Calculated properties

Compound; Case; Method; Remark; E_B(C 1s) (adsorbate-free surface E_vac = 0, calibrated to one experimental line) [eV]
a-SiO2 (4.1 OH/nm²); "C atom (in a molecule with no bond to the surface; bonded to N and 3 C; one of 2 alike) of intact adsorbed SiH2(NHtBu)2, coverage 0.69 per nm²"; HSE06 ΔSCF on r2SCAN+rVV10 geometries; "its lab check passed, but had no case like this; one small patch, and a learned potential made the glass; the surface is metastable, as it has a lower form"; 291.10
a-HfO2 (6.7 OH/nm²); "C atom (bonded to 3 H and Al; C-Al 1.96 Å) of intact adsorbed AlMe3, coverage 0.84 per nm²"; r2SCAN ΔSCF on r2SCAN+rVV10 geometries; "its lab check passed, but had no case like this; one small patch, and a learned potential made the glass; a bond of the surface opens"; 287.74